Simulation summary

- YTeI (P4/nmm): GGA-PBEsol calculated energy band gap 0.68 eV
- Sr3CaO4 (Pm-3m), -1% uniaxial strain along [001]: HSE calculated energy band gap 4.78 eV